Simulation summary

Formula, Space group, System, Method, Remark, Result
"amorphous mixed oxide of indium, gallium and zinc in the atomic proportions 1:3:6", -, "Zn atom (bonded to 3 O; to 4 O without the defect; 3.70 Å from the defect) at an O vacancy (charge 0; the missing O was bonded to 2 Ga and 1 Zn; nearest metals Ga at 1.5 Å, Ga at 1.6 Å, Zn at 2.4 Å, Ga at 3.3 Å and Zn at 3.5 Å)", LAK on r2SCAN geometries, such values missed their lab check; a learned potential made the glass, quadrupole coupling C_Q of ⁶⁷Zn 55.0 MHz
alpha-Al2O3, R-3c, "vanadium (V, which isn't a vacancy) on Al's site, charge +1, spin 1/2, about C1 symmetry, nucleus: V with 6 O at 1.80 to 2.00 Å, part of the defect and with the most spin", r2SCAN on HSE06 geometries, -, net spin on the atom (in its Voronoi cell) 0.958 electrons
3-atom Zn cluster on a free-standing MoS2 monolayer with 1/16 of the top-layer S atoms removed, -, unreacted with the surface, PBEsol, the same calculation in r2SCAN+rVV10 missed its lab check; only one of the forms has an atom in the vacancy; the flat form isn't level, energy of the heaped or upright form less the flat-lying form -1.28 eV
rock-salt MgO with 2 B for Mg and 1 Mg vacancy in 16 formula units, -, "lowest arrangement found, stress-free, space group Fmm2, pseudocubic axes a ≤ b ≤ c", PBEsol on r2SCAN+rVV10 geometries, this method missed its lab check, optical permittivity along a 3.07; optical permittivity along b 3.07; optical permittivity along c 3.09